- gaseous PO2(OH), name: hydroxodioxophosphorus: G0W0@ωB97X-D3(BJ)//ωB97X-D3(BJ) (remark: not checked against measurements) electron binding energy of occupied level 9, numbered downward from the highest with degenerate levels taken together 21.7 eV, electron binding energy of occupied level 10, numbered downward from the highest with degenerate levels taken together 31.3 eV, electron binding energy of occupied level 11, numbered downward from the highest with degenerate levels taken together 32.3 eV, electron binding energy of occupied level 12, numbered downward from the highest with degenerate levels taken together 35.0 eV